Computed values

1. Zn on Cd2SeTe(110): r2SCAN with HSE06 band edges (remark: this method failed a lab check: a barrier's change between two contacts on one III–V crystal; this method failed a lab check: a barrier's change between two nitrides or other such compounds on Si or Ge) n-type barrier height 0.08 eV, p-type barrier height 1.02 eV